MgLu2TiO6 in P4/mmm | PW91 (remark: doubtful: it includes the strain energy of another functional's geometry) | enthalpy of formation: -2.94 eV per atom
TaSbO5 in P1, P1 ordered phase, 33% dissimilar pairs | r2SCAN | enthalpy of formation: -2.23 eV per atom
Nb3HfO8 in Immm | MACE-MPA-0 (machine-learned potential) | enthalpy of formation: -2.85 eV per atom
Hf2V2S3Se5, sheet | MACE-MPA-0 (machine-learned potential) | enthalpy of formation: -1.08 eV per atom